Calculated properties

Calculations on a Ta dopant on a Si site (Ta_Si) in zinc-blende SiGe (ordered alloy, ground-state structure in each charge state) with r2SCAN (remark: not checked against measurements) yield a relaxation volume in charge state +1 with the Fermi level at the valence band maximum of -2.1 Å3, a relaxation volume for q = +1, E_F at the CBM of -4.9 Å3, a min. slope of formation energy vs. (001) biaxial tensile strain across orientational variants of the defect, q = +1, E_F = VBM of -31 meV/%, a maximum dE_f/dε over defect orientations for biaxial tensile strain in the (001) plane, q = +1, E_F at the VBM of 105 meV/%, a lowest slope of formation energy vs. tensile strain among defect orientations, uniaxial stress along [110], charge +1, Fermi level at the valence band maximum of -66 meV/% and a maximum strain derivative of the defect formation energy over orientations, uniaxial tension along [110], charge state +1, Fermi level at the VBM of 89 meV/%.

With HSE06 ΔSCF on r2SCAN geometries, we obtain for a Zn atom (neighbours O at 1.95, 1.96 and 1.97 Å; H at 1.64 Å; nearest metal Zn at 2.77 Å; 1.64 Å from the defect) at interstitial H (charge -1; as H on metal; nearest metals Zn at 1.6 Å, Zn at 1.7 Å, Ga at 2.3 Å, Zn at 2.9 Å and Zn at 3.0 Å) in amorphous mixed oxide of indium, gallium and zinc in the atomic proportions 1:3:6 (remark: not checked against measurements; a learned potential made the glass; usually not the lowest form at this charge; without the cell's charged background, about 0.2 eV higher per unit of positive charge) a Zn 2p BE shift vs. mean Zn BE of the defect-free film of -0.23 eV.

Calculations on the H-transfer step from adsorbed NH₂ to the W(110) surface, NH₂* → NH* + H* with r2SCAN+rVV10//rev-vdW-DF2 (remark: the same calculation in rev-vdW-DF2 missed its lab check) yield an activation energy from the adsorbed reactant of 0.51 eV.

Calculations on an ordered monolayer of the thiol C12H26S (R-SH → RS* + H*, R = dodecyl, H* on a surface anion) on clean (101) facet of anatase-phase TiO₂ (grafting density 3.45 molecules/nm², 2 per simulation cell) with r2SCAN+rVV10 on rev-vdW-DF2 geometries (remark: this kind of calculation missed its lab check; such changes were mostly too negative; protons moved, so the layer isn't quite the equation's product) yield a change in work function after coating, taken as the vacuum-level step with band bending neglected of -1.65 eV.

With r2SCAN ΔSCF, we obtain for a Zn atom (neighbours O at 1.90, 1.91 and 2.17 Å; H at 1.70 Å; nearest metal In at 3.11 Å; 1.7 Å from the defect) at an O vacancy holding two H (charge +2; as one H on metal and a hydroxyl; the missing O was bonded to 1 In, 2 Ga and 1 Zn; nearest metals Zn at 1.8 Å, In at 2.0 Å, Ga at 2.4 Å, Ga at 2.8 Å and Ga at 3.2 Å) in amorphous mixed oxide of indium, gallium and zinc in the atomic proportions 1:2:1 (remark: not checked against measurements; a learned potential made the glass; includes a lasting rearrangement of the glass; without the cell's charged background, about 0.2 eV higher per unit of positive charge) a Zn 2p BE shift vs. mean Zn BE of the defect-free film of 0.30 eV.

With r2SCAN+rVV10 on rev-vdW-DF2 geometries, we obtain for an ordered monolayer of the alcohol C8H18O (R-OH → RO* + ½ H2, R = octyl) on bare Ru(0001) substrate (grafting density 3.97 molecules/nm², 1 per simulation cell) (remark: not checked against measurements) an energy of reaction per attached molecule starting from the unfunctionalised substrate and the gas (negative if downhill) of -1.39 eV and a work function of the surface without the monolayer of 5.16 eV.

Calculations on the reaction CH3NH2* → CH2NH2* + H* on N/Ti-terminated TiN(100) with optB88-vdW//rev-vdW-DF2 (remark: the same calculation in rev-vdW-DF2 missed its lab check) yield an activation energy from the adsorbed reactant of 1.63 eV and a transition-state energy relative to the gas-phase reactant of 0.55 eV.

Calculations on an In atom (bonded to 6 O; 2.75 Å from the defect) at interstitial H (charge +1; as a hydroxyl; nearest metals Zn at 2.3 Å, In at 2.5 Å, Zn at 2.6 Å, In at 2.6 Å and In at 2.8 Å) in amorphous In-Ga-Zn oxide (In:Ga:Zn = 2:2:1) with r2SCAN (remark: not checked against measurements; a learned potential made the glass; without the cell's charged background, about 0.2 eV higher per unit of positive charge; with the core hole its sign may differ) yield an initial-state In 1s core-level binding energy shift relative to the In average in the defect-free film of -0.31 eV and an initial-state In 1s core-level binding energy shift relative to the same atom in the defect-free structure of 0.07 eV.

Calculations on the aqueous oxidation of the Ge-Sn bond of Ge(OH)3-SnH3 (a cluster model of GeSn) by peracetic acid (3 further explicit waters, etchant at 1 mol/L, multistep oxidation) with LC-ωPBE-D3(BJ)/SMD//B3LYP-D4 (remark: this method missed its lab check; the change with temperature is unreliable; B3LYP-D4 and ωB97M-V disagree, so the saddle may be misplaced) yield a log10 of the reaction rate per bond in 1/s from the Eyring equation at 80 °C with 1 M etchant of -8.4.

With PBE0-D3(BJ)/SMD//B3LYP-D4, we obtain for the aqueous cleavage of the Ge-Ge bond of GeH(GeH3)(OH)-GeH3 (a cluster model of germanium) by F⁻ (3 further explicit waters, etchant at 1 mol/L, direct path with no adduct) (remark: this method missed its lab check; the change with temperature is unreliable; ωB97M-V's barriers for Ge and SiGe are far above those from measured etch rates) a log10 of the reaction rate per bond in 1/s from the Eyring equation at 80 °C with 1 M etchant of -7.0.

With PBEsol on rescaled r2SCAN geometries, we obtain for a freestanding 0.44-nm-thick (111)-oriented thin film of Rh (No. 225) (number of atomic layers N = 2) (remark: this method missed its lab check on elements' work functions; the relaxation wasn't fully converged) a workfunction ϕ of 5.30 eV.

Calculations on the vacancy–Y complex (V_Al–Y_Al) in Al1 N1 (overall spin moment 2 μB when the defect charge is -1, 1 μB when it is -2, metastable arrangement when it is -2) with HSE06 (remark: such values missed their lab check) yield a luminescence band width at 0 K for capture of a hole by the defect with charge -2 of 0.45 eV.

Calculations on the etch reaction AlF3(s) + 3 Hhfac(g) → Al(hfac)3(g) + 3 HF(g) of bulk AlF3 (R-3c) with rev-vdW-DF2//r2SCAN+rVV10 (remark: only r2SCAN+rVV10 has a lab check's verdict) yield an overall ΔE per removed atom of 1.61 eV.

With r2SCAN+rVV10, we obtain for the reaction Ru(dmbd)(CO)3 → Ru(dmbd)(CO)2* + CO (Ru(dmbd)(CO)3 = tricarbonyl(2,3-dimethylbutadiene)ruthenium) at a full inhibitor layer of acetic acid (bound by AcOH + NH2* → C2H3O2* + NH3; 4.3 per nm²), less one molecule per cell, on non-crystalline Si₃N₄ with 4.3 surface NH₂ and 4.3 surface NH per square nanometer (1.16 nm² periodic slab model) (remark: not checked against measurements; an unconfirmed saddle; its edge-sharing tetrahedra may be unusually reactive; one patch of a glass that a learned potential made; the slab has a lower form) a transition-state level, with the zero of energy at the separated reactants of 1.19 eV, a reaction barrier from the adsorbed state of 1.96 eV and a change in transition-state energy due to the inhibitor (inhibited − uninhibited, most favorable site on each) of 0.19 eV.

With PBEsol at r2SCAN's lattice, we obtain for the C–As complex (Cᵢ–As_Si) in Si (charge +1, C1 symmetry, local vibrational mode: the highest of 2) a harmonic vibrational frequency (64-site supercell, single k-point) of 981 cm-1.

Calculations on the gas-phase reaction AlH2(EtCp) → AlH2 + EtCp with ωB97M-V//PBE0-D3(BJ) (remark: not checked against measurements) yield a ΔH_298K of reaction of 345.5 kJ mol⁻¹.